{"compound": "Pt4Si4Ti3", "space_group": "C2/m, no. 12", "system": "neutral Pt(i) defect, 33-atom supercell", "method": "hybrid DFT (HSE06)", "DOS within ~0.4 eV of E_F [states/eV per atom]": 0.351}